Compound & Space group & Case & Theory & E_rel (reference: C2/m ordering, 71% unlike pairs) [meV per atom] \\
\hline
PdRbCsSe2 & No. 12 & ordered, space group C2/m, 43% unlike pairs & DFT-PBEsol & -2.315 \\